Simulation summary

Crystal, Case, Functional, Average lanthanum–oxygen bond length [Å], Closest intermolecular F···H contact [Å], Closest intermolecular O···H contact [Å], Shortest F···F contact between neighboring molecules [Å]
solid La(diglyme)(hfac)3, "molecular crystal (hypothetical), prototype: Pr analogue, space group: P21/c, f.u. per primitive cell: 4, disorder: approximated by an ordered model", rev-vdW-DF2, 2.549, 2.42, 2.50, 2.77